Crystal	Symmetry	Case	expt.	Method	Result
BaMgTe₂	Pnma	-	-	r²SCAN+rVV10	magnetic moment 0.0 μB per atom
MnHfN₂	P6₃mc	-	-	HSE	calculated least direct gap 2.52 eV
PtSn3O5	C2/c	-	-	r²SCAN+rVV10	volume 13 Å³ per atom
AlTi₂N₃	P6₃/mmc	-	-	r²SCAN	density 4.94 g/cm³; energy above competing phases 212 meV/atom; cohesive energy 6.18 eV/atom; states at Fermi level 0.23 per eV per atom
Cs₂AgBi	Cmcm	(100) surface	-	r²SCAN+rVV10	ionization energy 1.8 eV
Y₃RuSb₆	P2₁/c	-	-	r²SCAN+rVV10	volume 28 Å³ per atom
HfPdGe	Pnma	-	-	r²SCAN	magnetic moment 0.0 μB per atom
MgAl₂Si₂	P4₂/nmc	-	-	r²SCAN	density 2.09 g/cm³; cohesive energy 3.60 eV/atom
Cs₂CaTe₂	Ibam	-	-	r²SCAN+rVV10	magnetic moment 0.0 μB per atom
AcPtBi	P6₃/mmc	-	-	r²SCAN	volume 29 Å³ per atom
Cu₂Co₂Pd₁₂S₇	P4̄3m	double counting: fixed, bands: pbesol, kelvin: 600	-	PBEsol+DMFT at 600 K with a fixed double counting	magnetic ions' share of the states at the poorer edge of the gap by DMFT, taken as 0 if there is no gap or a wide band sets it 0.00 %
Hf₃WN₆	Ia3̄	(332) surface	-	r²SCAN	surface energy 1.4 J/m²
ThFe	Cmcm	-	-	r²SCAN with spin-orbit coupling, self-consistent	self-consistent anisotropy constant K in r2SCAN 1.13 MJ/m³; self-consistent anisotropy energy per magnetic atom in r2SCAN 0.321 meV
Ti₃BO	Pnma	-	-	r²SCAN	density 4.92 g/cm³; energy above competing phases 13 meV/atom; cohesive energy 6.15 eV/atom; states at Fermi level 0.53 per eV per atom
CaIn3Ge4	P2/c	-	-	r²SCAN	density 5.67 g/cm³; energy above competing phases 70 meV/atom; cohesive energy 3.26 eV/atom; states at Fermi level 0.21 per eV per atom
YTaN	P4/nmm	-	-	r²SCAN	formation energy -1.3 eV per atom
HfTi2N4	Pnma	-	-	r²SCAN	volume 10 Å³ per atom
YRuVO₆	P1̄	-	-	r²SCAN	calculated least direct gap 0.73 eV
TbInZrS5	P21/c	-	-	r²SCAN	density 4.90 g/cm³; energy above competing phases 34 meV/atom
NaHgAs	P-62m	(21-31) surface	-	r²SCAN+rVV10	surface energy 0.5 J/m²
Fe₈GaGe	P4/m	-	-	r²SCAN	volume 12 Å³ per atom
Zn₃GaN₃	P2/m	-	-	r²SCAN	density 6.29 g/cm³; energy above competing phases 39 meV/atom; cohesive energy 3.26 eV/atom
AgZn₂InSe₄	P3̄m1	-	-	HSEsol	volume 23 Å³ per atom
V₃Co₉Si₄	Pm3̄m	-	-	GGA-PBEsol	volume 11 Å³ per atom
Fe4GeSi3	R3	-	-	r²SCAN	magnetic moment 0.0 μB per atom
Ni₂ZrO₅	Pnnm	-	-	r²SCAN+U	largest atomic moment 1.61 μB; magnetisation 0.00 T; lead of parallel spins over the best other order -6 meV per magnetic atom
Co₂Zr₂TaN₅	C2/m	-	-	r²SCAN	density 8.24 g/cm³; energy above competing phases 104 meV/atom; cohesive energy 6.35 eV/atom
ordered Hg₀.₅Cd₀.₅O	Pnnm	-	-	r²SCAN+rVV10	density 9.75 g/cm³; energy above competing phases 67 meV/atom; cohesive energy 2.77 eV/atom
β-cristobalite SiO₂	I4̄2d	(100) surface	SiO2 (amorphous): mean surface energy 0.259 J/m² (296 K, surface enthalpy, dried precipitated silica gel, heat of solution calorimetry)	r²SCAN	surface energy 1.3 J/m²
Be₃ScN₃	P6₃/mmc	-	-	r²SCAN	calculated band gap 1.7 eV
Ag2Bi2O3	P4/nmm	-	-	r²SCAN+rVV10	magnetic moment 0.0 μB per atom
MgMnNi₄Al₂	I4/mmm	-	-	r²SCAN	largest atomic moment 3.66 μB; magnetisation 0.62 T; size of the spin polarisation at Fermi level 36 %; lead of parallel spins over the best other order 13.9 meV per magnetic atom